First-principles data

Crystal	Space group	Theory	Result
Ti₄Zr₅HfSi₆	Amm2	GGA-PBE	density of states within about 0.4 eV of the Fermi energy 0.597 states/eV per atom
Ga₄TeSeS₂	P3m1	PBE+D3(BJ)	elastic stiffness constant C13 11.55 GPa; elastic stiffness constant C33 39.08 GPa; elastic stiffness constant C44 10.59 GPa